In for Si in plane 2 (site 1, with 4 Si as neighbours) at a contact of amorphous Ti0.50Si0.50 on Si, sample 14 by PET-MAD (a learned potential, unrelaxed) => segregation energy E_seg from the bulk -0.0208 eV
Al substituting for Si in plane 3 (site 1, 4 Si neighbors) at the a-Ti0.50Si0.50/Si interface, sample 14 by HSE06 (VASP, unrelaxed) => segregation energy E_seg from the bulk -1.49 eV, n-SBH change 0.432 eV